DFT results

elementary step RhF6* → RhF5* + F* on Zn-covered Rh(111) with 15.9 preadsorbed Zn atoms per nm², 1.01 nm² cell by harmonic transition-state theory on optB88-vdW//rev-vdW-DF2 (remark: the same calculation in rev-vdW-DF2 missed its lab check on clean surfaces' barriers; may be too fast, as any rise to the separated fragments isn't counted; further bonds break past the saddle) → log10 γ at 300 °C, γ = reaction probability per gas-surface collision 0.0